Simulation summary

1. BAl4As4Sb [I-4m2]: HSE06 (remark: without LO-TO splitting) highest optical phonon frequency at Γ 575 1/cm